Simulation summary

Q: What does DFT-r2SCAN give for LiCdSeH in No. 166 (keeping the LiZnSeH lattice)?
A: The electron effective mass is 0.41 m_e.

Q: What does DFT-r2SCAN give for Sr2ScNbO6 in No. 12 (remark: doubtful)?
A: The hole mass (harmonic mean over directions) is 2.130 m_e.